{"compound": "Ru4Au5", "space_group": "No. 139", "method": "SevenNet-l3i5 (machine-learned potential)", "remark": "without LO-TO splitting", "highest zone-center phonon [cm-1]": 263}